formula	case	functional	remark	result
otherwise H-covered 4H-SiC(000-1) with bilayer steps	reaction C3H8(g) → CH(CH3)2* + H* (dissociative adsorption; CH(CH3)2 goes to the Si atom and H to the C atom) at an atom of a step's edge and a top atom bonded to it (bare Si and bare C), 2.62 nm² cell	r2SCAN+rVV10	-	R(C-Si) in the transition-state geometry, new bond 2.45 Å; R(H-C) in the transition-state geometry, new bond 1.55 Å; TS bond length of the C–H bond that is cleaved 1.35 Å; lower bound on ν_imag at the transition state 1381 1/cm
methylated amorphous SiO2 (a model of SiOCH), with 2.8 Si-CH3 and 1.4 OH per nm²	reaction BuCHCH2 → C6H12(CH3)* (in which the surface's Si-C bond parts, with what it took from the surface in brackets; BuCHCH2 = 1-hexene), 1.45 nm² cell	r2SCAN+rVV10	one patch of a glass that a learned potential made; the slab may have a lower form	C–Si separation at the saddle point for the bond that forms 2.06 Å; C-C separation at the saddle point (bond formed in the reaction) 2.18 Å; d_TS(Si–C) of the bond cleaved in the reaction 2.22 Å; TS imaginary frequency (lower bound) 709 1/cm